Simulation summary

Task: estimate the DFT-LDA result for a neutral Ni vacancy (14-fold site) in IrCoNi2Al4 [I4mm] (32-atom cell, from the pure elements) (remark: doubtful: it includes the strain energy of another functional's geometry).
Answer: formation enthalpy 1.44 eV

Task: estimate the DFT (r2SCAN) result for neutral Ni on the Sb site (Ni_Sb) (site 2 of 3) in Nb3Ni5Sb5 (niobium nickel antimonide) [C2] (26-atom simulation cell, with respect to the elemental phases).
Answer: formation enthalpy 3.82 eV

Task: estimate the r²SCAN+D3(BJ)-ATM result for a neutral H interstitial in Fr2ZnTe2 [C2/c] (30-atom cell, from the pure elements) (remark: doubtful: it includes the strain energy of another functional's geometry).
Answer: formation enthalpy 1.96 eV

Q: What does hybrid DFT (HSE06) give for neutral Ti on the Zn site (Ti_Zn) in Ti2ZnAl intermetallic [P4/mmm] (32-atom simulation cell, with respect to the elemental phases) (remark: doubtful: it includes the strain energy of another functional's geometry)?
A: The formation enthalpy is 1.01 eV.

Task: estimate the hybrid DFT (HSE06) result for a neutral vacant Mg site (Va_Mg) in MgZnO2 (magnesium zinc oxide) [I-42d] ((001) biaxial strain ε = +0.75%, 32-atom cell, relative to the pure elements) (remark: doubtful: it includes the strain energy of another functional's geometry).
Answer: formation enthalpy 8.84 eV

Q: What does hybrid DFT (HSE06) give for a neutral vacant Cu site (Va_Cu) (site 2 of 5) in NiCu7 intermetallic [P2/m] (Ni-rich limit, 32-atom supercell) (remark: doubtful: it includes the strain energy of another functional's geometry)?
A: The formation enthalpy is 1.09 eV.

Task: estimate the hybrid DFT (HSE06) result for neutral interstitial C (C_i) in Ag2In intermetallic [Pnma] (Ag-rich limit, 24-atom supercell) (remark: doubtful: it includes the strain energy of another functional's geometry).
Answer: formation enthalpy 3.95 eV

Task: estimate the MACE-MPA-0 (machine-learned potential) result for a neutral vacant Nb site (Va_Nb) in TaNbFe2B2 (tantalum niobium iron boride) [Amm2] (30-atom simulation cell, with respect to the elemental phases).
Answer: formation enthalpy 4.06 eV